Simulation summary

Compound & Theory & Remark & Result \\
\hline
NiGe (001) contact on KAs (001) & r²SCAN+rVV10 with HSE06 band edges & this method failed a lab check: a barrier's change between two metals on one substrate & electron barrier height 0.57 eV; hole barrier height 0.77 eV \\
I41/amd ZrSiO4(110) on Im-3m Nb(110) & r²SCAN+rVV10 & this method missed its lab check & out-of-plane electronic dielectric constant of the film 3.83 \\
Hf$_3$Ta on HfO$_2$ & r²SCAN with HSE06 band edges & a learned potential made the glass; doubtful & hole barrier height 4.345 eV \\
1L-ZrSeS/1L-PtTe$_2$ & HSE06 with r²SCAN's spin-orbit shift & unreliable, as it has next to no gap & calculated band gap of the bottom layer 0.646 eV; calculated band gap of the top layer 1.376 eV \\
F-43m GaAs(110) on Fd-3m La2Hf2O7(110) & r²SCAN+rVV10 & - & interfacial work of separation 0.81 J/m²; minimum interfacial distance 1.92 Å; interfacial dipole 1.77 eV \\
WSi$_2$ (001)/Sr$_4$As$_2$O (001) junction & r²SCAN+rVV10 & this method failed a lab check: work of separation & interfacial work of separation 1.04 J/m² \\
hexagonal La (0001)/CuInTe$_2$ (103) junction & r²SCAN+rVV10 & - & minimum interfacial distance 3.09 Å; interfacial dipole -1.20 eV \\
P63mc AlN(10-10) on P4/mmm K2PtCl4(111) & r²SCAN+rVV10 & - & interfacial work of separation 0.50 J/m²; minimum interfacial distance 2.28 Å; interfacial dipole 0.03 eV \\